Computed values

| Compound | System | Functional | Remark | Spectral width of the emission at T = 0 K (h⁺ capture, initial q = -2) [eV] |
|---|---|---|---|---|
| monoclinic Ga$_2$O$_3$ | C substitutional on O (CO), on the O site with 4 Ga neighbours at a mean 2.01 Å, net spin 1 μB at charge -1 and 0 μB at charge -2, in a metastable form at charge -1 | r²SCAN | the host also self-traps holes; such values missed their lab check | 0.48 |